Computed values

intermetallic Sr<sub>2</sub>FePtSn<sub>6</sub> (space group Amm2, orthorhombic) / BEEF-vdW / density of states N(E) averaged over approximately E<sub>F</sub> ± 0.4 eV 0.585 states/eV per atom / mixing energy relative to SrFeSn<sub>3</sub> and SrPtSn<sub>3</sub> in the I4mm structure 5.106 meV per atom
HfRh2Ga (space group P4/mmm) / vdW-DF3-opt1 / density of states N(E) averaged over approximately E<sub>F</sub> ± 0.4 eV 0.492 states/eV per atom